Computed values

PBEsol gives CsCl-type AgLi a density of states within about 0.2 eV of the Fermi level of 0.291 states/eV per atom and a mean Fermi velocity of 8.910 10⁵ m/s. PBE gives the Ta-Al compound Ta3Al5 (Pmmm, No. 47) (applied [010]–[100] shear of +5.4%) a density of states within about 0.2 eV of the Fermi level of 0.491 states/eV per atom, an energy relative to the unstrained cell of 16.88 meV/atom and a shear stress of 6.051 GPa.